| formula | space group | case | method | remark | result |
|---|---|---|---|---|---|
| CoRuAgCu | Pmm2 | - | HSE12s | doubtful: it relaxed to a cell whose proportions differ from the given one's by over 8% | density of states within about 0.2 eV of the Fermi level 0.372 states/eV per atom; spin polarisation near the Fermi level -40.03 %; largest spin moment on one atom 2.612 μB |
| Pd4NiCuSn2 intermetallic | #47 | shear strain of +4.5% between the [010] and [001] directions | HSE06 | - | density of states within about 0.2 eV of the Fermi level 0.311 states/eV per atom; energy relative to the unstrained cell 6.449 meV/atom; shear stress 3.083 GPa |
| β-niobium hemicarbide | #162 | - | PBEsol | - | density of states within about 0.2 eV of the Fermi level 0.437 states/eV per atom |
| BaTaO2 | C2/m | - | LDA | - | density of states within about 0.2 eV of the Fermi level 0.877 states/eV per atom; mean Fermi velocity 2.812 10⁵ m/s |